DFT results

Task: estimate the PBEsol result for trigonal AlAsGaN (P3m1) (-2.4% biaxial strain parallel to (0001), zero out-of-plane strain).
Answer: mean distance to the closest neighbouring atom 2.037 Å, shortest center-to-vertex distance in the N coordination polyhedron 1.873 Å and maximum distance from N to its first-shell neighbors 2.077 Å

Q: What does PBEsol give for orthorhombic ordered Mg0.75Zn0.25O (Pmm2) (+1.5% biaxial strain parallel to (010), zero out-of-plane strain)?
A: The mean distance to the closest neighbouring atom is 2.037 Å, the shortest center-to-vertex distance in the O coordination polyhedron is 2.030 Å and the maximum distance from O to its first-shell neighbors is 2.116 Å.